La2PdAl6 (P-3m1), (10-10) surface, 21.0 Å film by GGA-PBEsol -> work function 3.17 eV
(100) Ta2ZrHfSi2 surface (I4mm, tetragonal), 7.6-Å-thick slab by HSE -> work function 4.17 eV